Calculated properties

When an antiparallel bilayer of HfSe2 with its upper layer shifted 5/12 of the cell's long diagonal from AbC CbA stacking (under a vertical pressure of 2 GPa, sites lettered from the bottom, anions in capitals, AbC AcB is at 1/3) is calculated with r²SCAN+rVV10 (remark: not checked against measurements), the energy (enthalpy) with respect to AbC AcB stacking is 14.15 meV per unit cell, the perpendicular distance between facing atomic planes of neighbouring layers is 2.999 Å and the out-of-plane potential difference (top minus bottom, in vacuum) is 54.0 mV. When an antiparallel bilayer of SnS2 in AbC CbA stacking (under a vertical pressure of 8 GPa, sites lettered from the bottom, anions in capitals) is calculated with HSE06-D3(BJ) on r²SCAN+rVV10 geometries (remark: not checked against measurements; sensitive to the layer spacing, which this method didn't relax), the energy (enthalpy) with respect to AbC AcB stacking is 527.29 meV per unit cell. When the intermediate structure of antiparallel bilayer PtS2 halfway between its AbC-AcB and AbC-BaC states (P = 2 GPa along the layer normal, ABC notation starting at the bottom, uppercase for anion sites) is calculated with HSE06-D3(BJ) on r²SCAN+rVV10 geometries (remark: not checked against measurements; sensitive to the layer spacing, which this method didn't relax), the energy (enthalpy) with respect to AbC AcB stacking is 52.51 meV per unit cell. When an antiparallel bilayer of ZrSe2 with its upper layer shifted 5/12 of the cell's long diagonal from AbC CbA stacking (under a vertical pressure of 8 GPa, sites lettered from the bottom, anions in capitals, AbC AcB is at 1/3) is calculated with r²SCAN+rVV10 (remark: not checked against measurements), the energy (enthalpy) with respect to AbC AcB stacking is 33.32 meV per unit cell, the perpendicular distance between facing atomic planes of neighbouring layers is 2.631 Å and the out-of-plane potential difference (top minus bottom, in vacuum) is 47.6 mV. We ran DFT-LDA on an antiparallel bilayer of SnSe2 midway between AbC AcB and AbC BaC stacking (under a vertical pressure of 1 GPa, sites lettered from the bottom, anions in capitals) (remark: not checked against measurements) and found that its energy (enthalpy) with respect to AbC AcB stacking is 44.64 meV per unit cell and its perpendicular distance between facing atomic planes of neighbouring layers is 2.739 Å. We ran r²SCAN+rVV10 on an antiparallel bilayer of PtSe2 in AbC CbA stacking (under a vertical pressure of 8 GPa, sites lettered from the bottom, anions in capitals) (remark: not checked against measurements) and found that its energy (enthalpy) with respect to AbC AcB stacking is 578.32 meV per unit cell and its perpendicular distance between facing atomic planes of neighbouring layers is 3.174 Å. When an antiparallel bilayer of HfS2 in AbC CbA stacking (under a vertical pressure of 2 GPa, sites lettered from the bottom, anions in capitals) is calculated with HSE06-D3(BJ) on r²SCAN+rVV10 geometries (remark: not checked against measurements; sensitive to the layer spacing, which this method didn't relax), the energy (enthalpy) with respect to AbC AcB stacking is 159.27 meV per unit cell.